DFT (r2SCAN) predicts that the Ta-Ru-Ni-Cu compound TaRuNiCu (Pmmm) has an electronic density of states near the Fermi level (within about 0.4 eV) of 0.338 states/eV per atom. hybrid DFT (HSE06) gives aluminum boride (AlB2) (P-3m1) an electronic density of states near the Fermi level (within about 0.4 eV) of 0.101 states/eV per atom. mBEEF predicts that Sr2MoAlO6 (Fm-3m) has an electronic density of states near the Fermi level (within about 0.4 eV) of 0.282 states/eV per atom, a near-EF spin polarization of 97.80 % and a maximum spin magnetic moment on a single atom of 0.908 μB. hybrid DFT (HSE06) gives Li_Pd in Ti-Pd compound TiPd2 (I4/mmm) (1 in 18) an electronic density of states near the Fermi level (within about 0.4 eV) of 0.421 states/eV per atom. hybrid DFT (HSE06) predicts that neutral V_Ni in La-Ni-Ga compound La2Ni2Ga (Cmmm) (30-atom cell) has an electronic density of states near the Fermi level (within about 0.4 eV) of 0.594 states/eV per atom. DFT (PBEsol) gives Nb_Zr (site 1 of 2) in hafnium zirconium molybdenum nitride (HfZrMoN3) (P-6m2) (1 in 8) an electronic density of states near the Fermi level (within about 0.4 eV) of 0.515 states/eV per atom. hybrid DFT (HSE06) gives neutral V_Sc (8-fold site) in Sc-Pt-Au compound Sc3Pt2Au (P4/mmm) (24-atom cell) an electronic density of states near the Fermi level (within about 0.4 eV) of 0.446 states/eV per atom. SG4 gives the Ta-Au compound TaAu5 (Amm2) an electronic density of states near the Fermi level (within about 0.4 eV) of 0.507 states/eV per atom. DFT (LDA) predicts that neutral V_Al in zirconium aluminum oxide (Zr6AlO) (R-3) (32-atom cell) has an electronic density of states near the Fermi level (within about 0.4 eV) of 1.036 states/eV per atom. DFT (PBEsol) gives Zn_Ni (site 4 of 4) in Pd-Ni compound Pd3Ni7 (P-6m2) (14.3% Zn) an electronic density of states near the Fermi level (within about 0.4 eV) of 1.405 states/eV per atom, a near-EF spin polarization of -50.35 %, a net spin magnetisation per cell of 3.847 μB and a maximum spin magnetic moment on a single atom of 0.778 μB. DFT (LDA) gives neutral V_Mg in Ca-Mg compound Ca5Mg (P4/mmm) (24-atom cell) an electronic density of states near the Fermi level (within about 0.4 eV) of 1.146 states/eV per atom. DFT (LDA) predicts that Sb_Se in BeCu2GeSe4 (I-42m) (1 in 16) has an electronic density of states near the Fermi level (within about 0.4 eV) of 0.227 states/eV per atom. N12 gives neutral V_Fe in Y-Fe-Ni compound YFe4Ni8 (C2/m) (26-atom cell) an electronic density of states near the Fermi level (within about 0.4 eV) of 1.138 states/eV per atom, a near-EF spin polarization of -56.05 %, a net spin magnetisation per cell of 24.66 μB and a maximum spin magnetic moment on a single atom of 2.582 μB. hybrid DFT (HSE06) gives the Mg-Pt-Ag compound Mg2Pt9Ag (P4/mmm) an electronic density of states near the Fermi level (within about 0.4 eV) of 0.622 states/eV per atom. DFT (LDA) gives neutral Ru_Al (next to 10 Al and 1 Ru) in Ru-Ni-Al compound RuNiAl12 (Amm2) (42-atom cell) an electronic density of states near the Fermi level (within about 0.4 eV) of 0.377 states/eV per atom. mBEEF predicts that La2NiGa8 (Cmmm) has an electronic density of states near the Fermi level (within about 0.4 eV) of 0.401 states/eV per atom. rVV10 predicts that S substituting for Te (3-fold site) in In3Te4 (R-3m) (1 in 16) has an electronic density of states near the Fermi level (within about 0.4 eV) of 0.318 states/eV per atom. hybrid DFT (HSE06) predicts that Ag_Al (site 2 of 3) in orthorhombic MnAl6 (1 in 24) has an electronic density of states near the Fermi level (within about 0.4 eV) of 0.237 states/eV per atom. DFT (r2SCAN) predicts that a neutral He interstitial in Ti4Al5 (I4/mmm) (27-atom cell) has an electronic density of states near the Fermi level (within about 0.4 eV) of 0.640 states/eV per atom. DFT (r2SCAN) predicts that CaAu2Al (Pnma) has an electronic density of states near the Fermi level (within about 0.4 eV) of 0.325 states/eV per atom. HSEsol predicts that neutral V_Ge in yttrium gallium germanide (YGaGe) (P3m1) (24-atom cell) has an electronic density of states near the Fermi level (within about 0.4 eV) of 0.285 states/eV per atom. DFT (PBEsol) predicts that neutral Zn_Rh in Rh-Ag-Zn compound RhAg3Zn4 (P4/mmm) (32-atom cell) has an electronic density of states near the Fermi level (within about 0.4 eV) of 0.276 states/eV per atom. DFT (r2SCAN) gives Si substituting for N (site 3 of 3) in Ga8N3P3Sb2 (P1) (1 in 6) an electronic density of states near the Fermi level (within about 0.4 eV) of 0.103 states/eV per atom. mBEEF gives neutral V_Si in yttrium silicide (Y3Si2) (P4/mbm) (30-atom cell) an electronic density of states near the Fermi level (within about 0.4 eV) of 0.774 states/eV per atom. DFT (PBEsol) predicts that CuMn2S4 (I41/amd) has an electronic density of states near the Fermi level (within about 0.4 eV) of 0.470 states/eV per atom, a near-EF spin polarization of -57.31 % and a maximum spin magnetic moment on a single atom of 2.364 μB. DFT (r2SCAN) gives the V-W-Mo compound V3W3Mo (P-1) an electronic density of states near the Fermi level (within about 0.4 eV) of 0.710 states/eV per atom. DFT (r2SCAN) gives the Pd-In-Sn compound Pd6InSn7 (Cm) an electronic density of states near the Fermi level (within about 0.4 eV) of 0.351 states/eV per atom and a ΔE_mix vs. C2/m Pd3In4 and C2/m Pd3Sn4 of -9.812 meV per atom. TPSS predicts that Mn substituting for Ru in CaRuRhC2 (I-4m2) (1 in 5) has an electronic density of states near the Fermi level (within about 0.4 eV) of 0.376 states/eV per atom. DFT (r2SCAN) gives the Au-Cu compound Au4Cu3 (I4/mmm) an electronic density of states near the Fermi level (within about 0.4 eV) of 0.283 states/eV per atom. optB86b-vdW gives the Co-Ni-Al compound Co5NiAl6 (P2/m) an electronic density of states near the Fermi level (within about 0.4 eV) of 0.544 states/eV per atom. DFT (r2SCAN) gives As_Al (site 2 of 2) in D022 TaAl3 (I4/mmm) (1 in 27) an electronic density of states near the Fermi level (within about 0.4 eV) of 0.238 states/eV per atom. DFT (r2SCAN) predicts that Fe_Pt (3-fold site) in Pt2Pd4GeSi2 (P1) (1 in 6) has an electronic density of states near the Fermi level (within about 0.4 eV) of 0.218 states/eV per atom, a near-EF spin polarization of -17.56 %, a net spin magnetisation per cell of 2.852 μB and a maximum spin magnetic moment on a single atom of 3.036 μB.